Simulation summary

We ran r2SCAN on Cs2PdMgBr6 (I4/mmm) and found that its median energy of optical transitions is 6.590 eV.
We ran PBEsol on TaFe6Cd (P4/mmm) (in the TaFe6Ga lattice) and found that its density of electronic states g(E) within roughly 0.2 eV on either side of the Fermi level is 0.834 states/eV per atom, its spin polarization near E_F is -29.19 %, its max. atomic spin moment m_s is 2.206 μB, its E_MAE (easy axis > 0) is 0.078 meV/atom, its K_MCA (> 0 for an easy axis) is 1.048 MJ/m³ and its element-resolved orbital moment for the most magnetic element is 0.068 μB.
We ran r2SCAN on Nb3CoBi (P21/m) and found that its cell volume per atom is 18.6 Å³/atom.
When Zn2SnTe3 (P-3m1) is calculated with r2SCAN, the density of electronic states g(E) within roughly 0.2 eV on either side of the Fermi level is 0.155 states/eV per atom, the polycrystalline shear modulus in the Voigt-Reuss-Hill approximation is 27.00 GPa, the E_Hill is 69.63 GPa, the c11 is 90.21 GPa, the c12 is 38.51 GPa and the c13 is 36.93 GPa.